{"compound": "MgAl2GeN4", "space_group": "#31", "method": "r²SCAN", "density [g/cm³]": 3.89, "energy above competing phases [meV/atom]": 5, "cohesive energy [eV/atom]": 5.17}
{"compound": "Si2TeS", "space_group": "#11", "method": "r²SCAN", "density [g/cm³]": 3.80, "energy above competing phases [meV/atom]": 525, "cohesive energy [eV/atom]": 3.45}
{"compound": "Al2Ge2O7", "space_group": "#14", "method": "r²SCAN", "density [g/cm³]": 4.14, "energy above competing phases [meV/atom]": 73, "cohesive energy [eV/atom]": 5.60}
{"compound": "La2SbO", "space_group": "#129", "method": "r²SCAN+rVV10", "density [g/cm³]": 6.71, "energy above competing phases [meV/atom]": 8, "cohesive energy [eV/atom]": 5.87, "states at Fermi level [per eV per atom]": 0.53}
{"compound": "chalcopyrite BeSiP2", "method": "r²SCAN+rVV10", "density [g/cm³]": 2.48, "energy above competing phases [meV/atom]": -153, "cohesive energy [eV/atom]": 4.40}
{"compound": "Zr3Ag4Zn2", "space_group": "#139", "method": "r²SCAN", "density [g/cm³]": 8.47, "energy above competing phases [meV/atom]": 105, "cohesive energy [eV/atom]": 3.57, "states at Fermi level [per eV per atom]": 0.76}
{"compound": "BaGeTeO6", "space_group": "#149", "method": "r²SCAN", "density [g/cm³]": 5.44, "energy above competing phases [meV/atom]": -55, "cohesive energy [eV/atom]": 4.76}
{"compound": "AgCu2PSe4", "space_group": "#121", "method": "r²SCAN", "density [g/cm³]": 5.55, "energy above competing phases [meV/atom]": 0, "cohesive energy [eV/atom]": 3.21}
{"compound": "SnGe4O9", "space_group": "#5", "method": "r²SCAN", "density [g/cm³]": 5.13, "energy above competing phases [meV/atom]": 73, "cohesive energy [eV/atom]": 4.86}
{"compound": "Cr3GaC2", "space_group": "#194", "method": "r²SCAN", "density [g/cm³]": 6.35, "energy above competing phases [meV/atom]": 8, "cohesive energy [eV/atom]": 4.82, "states at Fermi level [per eV per atom]": 0.51}
{"compound": "BaMg2Ag3", "space_group": "#63", "method": "r²SCAN", "density [g/cm³]": 5.62, "energy above competing phases [meV/atom]": 24, "cohesive energy [eV/atom]": 2.56, "states at Fermi level [per eV per atom]": 0.49}
{"compound": "Na2MnCo2", "space_group": "#71", "method": "r²SCAN", "density [g/cm³]": 3.67, "energy above competing phases [meV/atom]": 664, "cohesive energy [eV/atom]": 2.39, "states at Fermi level [per eV per atom]": 0.30}